Computed values

When Pt5S3Se5Te2 [P3m1] ((0001) biaxial strain, ε = -2%) is calculated with r²SCAN+D3(BJ) (remark: without LO-TO splitting), the highest-frequency Γ mode without LO–TO splitting is 320 cm-1.
When ZrCdRbCsO4 [I-4] is calculated with r²SCAN+D3(BJ), the formation energy per atom is -2.25 eV atom⁻¹.
When Pd2PtTi [P4/mmm] (in the unit cell of HfPtPd2) is calculated with SCAN, the average DOS within approximately ±0.2 eV of the Fermi level is 0.333 states/eV per atom and the mean magnitude of the group velocity on the Fermi surface is 2.662 10⁵ m/s.
When Rb3NbO4 [I4/mmm] is calculated with MACE-MPA-0 (machine-learned potential), the minimum optical phonon frequency ω_min at the Γ point (imaginary modes negative) is -500.8 cm-1.
When Zn3BeSTe3 [R3m] is calculated with HSE06, the cell volume per atom is 24.9 Å3/atom.
We ran SevenNet-0 (machine-learned potential) on Sc6P3TeSe2 [C2/m] and found that its formation energy per atom is -1.57 eV atom⁻¹.
We ran HSE06 on LiAgTe [Pnma] (in the unit cell of NaLiTe) and found that its computed minimum direct band gap is 1.591 eV.
When NaCl-type BAs is calculated with r²SCAN+SOC (remark: doubtful: it includes the strain energy of another functional's geometry), the formation energy per atom is 0.93 eV atom⁻¹.